formula, method, d_NN(Ta) at the step foot [Å], Bader net atomic charge at the bottom of the step [e], absolute Hirshfeld spin moment at the foot of the step [μ_B]
a single Rh adatom at a close-packed step of Ta(110), PBEsol, 2.43, -1.00, 0.00